[r2SCAN+rVV10] ordered ZnTe0.8S0.2 (Imm2, #44), (100) surface plane: E_surf = 0.43 J m-2
[Boltzmann equation in r2SCAN+rVV10] Li2PtO2 (Immm): fractional contribution of intermode tunnelling to κph at T = 300 K from the phonon Boltzmann equation in r2SCAN = 1.88 %, κL anisotropy (max/min) at 300 K from the r²SCAN phonon BTE = 3.41, 300 K lattice thermal conductivity (LTC) in the lowest-κ direction from r2SCAN Boltzmann transport calculations = 8.32 W/m·K, mean relative phonon linewidth at 300 K (BTE, r2SCAN) = 3.31 %, orientation-averaged phonon thermal conductivity at 300 K from r²SCAN Boltzmann transport calculations = 15.45 W/m·K
[DFT-r2SCAN] Sc3Hf4N8 (C2/m): K0 = 221 GPa
[DFT-r2SCAN] BiO2 (C2/c, #15): density ρ = 9.34 g/cm^3, energy relative to competing phases = -1 meV per atom, atomization energy per atom = 3.75 eV per atom
[Boltzmann equation in r2SCAN] Y2BeO4 (Pnma, #62): fractional contribution of intermode tunnelling to κph at T = 300 K from the phonon Boltzmann equation in r2SCAN = 12.06 %, κL anisotropy (max/min) at 300 K from the r²SCAN phonon BTE = 1.72, 300 K lattice thermal conductivity (LTC) in the lowest-κ direction from r2SCAN Boltzmann transport calculations = 3.36 W/m·K, mean relative phonon linewidth at 300 K (r2SCAN) = 4.0 %, orientation-averaged phonon thermal conductivity at 300 K from r²SCAN Boltzmann transport calculations = 4.33 W/m·K
[r2SCAN+rVV10] InGa4Sb5 (Imm2): magnetic moment = 0.00 μB/atom
[DFT-HSE06] clinokurchatovite CaMgB2O5: calculated smallest direct gap = 7.30 eV, density ρ = 2.99 g/cm^3, energy relative to competing phases = -1 meV per atom
[r2SCAN+U] antipovite (Cu5O2(PO4)2): calculated Kane energy at the minimum direct band gap = 0.01 eV, calculated energy of the absorption threshold above the fundamental gap = 0.15 eV, 589 nm birefringence = 0.271, real part of the complex refractive index at 589 nm = 2.30